DFT results

Task: estimate the HSE06+D3(BJ) result for the neutral Te vacancy (VTe) (site 3 of 8) in HfZr2PtTe8 [P3m1] (calculated in a cell of 36 atoms).
Answer: density of states within about 0.4 eV of the Fermi level 0.301 states/eV per atom

Q: What does r2SCAN meta-GGA give for a Hf substitutional on Sr (HfSr) (site 1 of 2) in Sr3SbO6 [R-3] (sublattice concentration 1/12)?
A: The density of states within about 0.4 eV of the Fermi level is 0.580 states/eV per atom.

Task: estimate the DFT (PBEsol) result for Au5Ag6Zn [Immm].
Answer: density of states within about 0.4 eV of the Fermi level 0.272 states/eV per atom, shear modulus (Hill average) 31.48 GPa, Young's modulus (Hill average) 87.88 GPa, Poisson's ratio (Hill average) 0.396, longitudinal speed of sound in a polycrystal 3.587 km/s and transverse speed of sound in a polycrystal 1.490 km/s

Q: What does HSE06 hybrid DFT give for a Cu substitutional on Ag (CuAg) in Ba4AgIn [P4/mmm] (sublattice concentration 1/4)?
A: The density of states within about 0.4 eV of the Fermi level is 0.923 states/eV per atom.

Task: estimate the HSE06 hybrid DFT result for a neutral In-on-Zn antisite (InZn) (site 2 of 2) in MgRh4Zn2In [P4/mmm] (calculated in a cell of 32 atoms).
Answer: density of states within about 0.4 eV of the Fermi level 0.308 states/eV per atom

Task: estimate the r2SCAN meta-GGA result for a neutral interstitial He atom (He_i) in LaRu2In2B [P4/mmm] (calculated in a cell of 24 atoms).
Answer: density of states within about 0.4 eV of the Fermi level 0.398 states/eV per atom

Q: What does DFT (PBEsol) give for Sn substituting for Ga (6-fold site) in LaNiGa3 [I4mm] (1 in 15)?
A: The density of states within about 0.4 eV of the Fermi level is 0.464 states/eV per atom.

Q: What does TM give for the neutral Te vacancy (VTe) (next to 2 Cd, 2 Pb and 2 Sn) in Pb3CdSn2Te6 [Pm] (calculated in a cell of 24 atoms)?
A: The density of states within about 0.4 eV of the Fermi level is 0.199 states/eV per atom.

Q: What does r2SCAN meta-GGA give for a Nb substitutional on W (NbW) in WIrO6 [Fm-3m] (sublattice concentration 1/4)?
A: The density of states within about 0.4 eV of the Fermi level is 0.497 states/eV per atom.

Q: What does r2SCAN meta-GGA give for Ba2LaRu6Sb6 [Fmmm]?
A: The density of states within about 0.4 eV of the Fermi level is 0.453 states/eV per atom and the energy of mixing from BaRu2Sb2 and LaRu2Sb2 in the I4/mmm structure is 22.27 meV/atom.

Q: What does r2SCAN meta-GGA give for a Pd substitutional on Au (PdAu) in ZrAuCu [P-6m2] (x_Pd = 6.25%)?
A: The density of states within about 0.4 eV of the Fermi level is 0.614 states/eV per atom.

Task: estimate the DFT (PBEsol) result for an I substitutional on S (IS) (site 1 of 2) in Sn4AsSeS2 [P2/m] (sublattice concentration 1/8).
Answer: density of states within about 0.4 eV of the Fermi level 0.339 states/eV per atom

Task: estimate the HSE06 hybrid DFT result for a neutral Sc vacancy (next to 3 S and 2 Se) in Sc8Se3S4 [C2/m] (30-atom cell).
Answer: density of states within about 0.4 eV of the Fermi level 0.369 states/eV per atom

Q: What does optB86b-vdW give for the neutral B vacancy (VB) (site 1 of 2) in TiWB2 [Amm2] (calculated in a cell of 28 atoms)?
A: The density of states within about 0.4 eV of the Fermi level is 0.304 states/eV per atom.

Task: estimate the r2SCAN meta-GGA result for CrMn2InN [Cmmm] (remark: doubtful: the cell may not be fully relaxed).
Answer: density of states within about 0.4 eV of the Fermi level 0.569 states/eV per atom and largest spin moment on one atom 3.350 μB

Q: What does DFT-LDA give for La4SnSb2 [I-42d]?
A: The density of states within about 0.4 eV of the Fermi level is 0.838 states/eV per atom.